Simulation summary

Task: estimate the r²SCAN+rVV10//rev-vdW-DF2 result for the HI/TiSi(210) adsorption system (Si-terminated surface, crystal axes chosen so that b < c < a) (remark: the same calculation in rev-vdW-DF2 missed its lab check on binding energies).
Answer: harmonic ΔG_ads at 200 °C, 10 Pa 0.40 eV, harmonic ΔG_ads at 300 °C, 10 Pa 0.62 eV and harmonic ΔG_ads at 400 °C, 10 Pa 0.83 eV

Task: estimate the rev-vdW-DF2 result for SiBr2I2 on Si-terminated hexagonal MoSi2(10-11) (remark: this method missed its lab check on binding energies).
Answer: harmonic ΔG_ads at 200 °C, 10 Pa 0.70 eV, harmonic ΔG_ads at 300 °C, 10 Pa 0.97 eV and harmonic ΔG_ads at 400 °C, 10 Pa 1.24 eV

Task: estimate the r²SCAN+rVV10//rev-vdW-DF2 result for HF adsorbed on Rh(111) (remark: the same calculation in rev-vdW-DF2 missed its lab check on binding energies; the slab's lower magnetic state isn't used).
Answer: harmonic ΔG_ads at 200 °C, 10 Pa 0.63 eV, harmonic ΔG_ads at 300 °C, 10 Pa 0.81 eV and harmonic ΔG_ads at 400 °C, 10 Pa 0.98 eV

Task: estimate the r²SCAN+rVV10//rev-vdW-DF2 result for NHNH on Ru(10-15) (remark: the same calculation in rev-vdW-DF2 missed its lab check on binding energies).
Answer: harmonic ΔG_ads at 200 °C, 10 Pa -2.14 eV, harmonic ΔG_ads at 300 °C, 10 Pa -1.86 eV and harmonic ΔG_ads at 400 °C, 10 Pa -1.60 eV